Compound & Space group & System & Functional & VBM depth below vacuum [eV] \\
\hline
RbKSb2S4(100) & C2, #5 & film thickness 15.2 Å & HSE06 & 5.0 \\
RbHS(11-20) & R3m, #160 & film thickness 10.3 Å & MVS & 5.0 \\
MgBeZnTe3(11-20) & P3m1, #156 & film thickness 8.5 Å & r2SCAN+D3(BJ) & 5.7 \\
Cs2K2HgSb2(11-20) & R-3m, #166 & film thickness 15.2 Å & PBEsol+D3(BJ) & 2.8 \\